First-principles data

alpha-cristobalite germanium dioxide, +2.4% biaxial strain in the (100) plane
functional: HSE
unit-cell parameter c: 7.391 Å
ρ: 3.547 g cm⁻³
nearest-neighbor distance averaged over all atoms: 1.735 Å
minimum first-shell distance around Ge: 1.734 Å
longest Ge–X distance (X = first-shell neighbor): 1.739 Å
lattice strain Δd/d_0 of the (100) planes: -0.332 %
lab value: unstrained GeO2 (amorphous): density 3600 kg/m³; unstrained GeO2 (α-cristobalite type, P41212): a = 4.99, c = 7.06 Å